First-principles data

We ran MACE-MPA-0 (machine-learned potential) on CaCu3AuAl8 (C2/m) (remark: doubtful: the cell and its end members may not have kept one structure) and found that its energy of mixing from CaCu4Al8 and CaAu4Al8 in the I4/mmm structure is -6.969 meV/atom.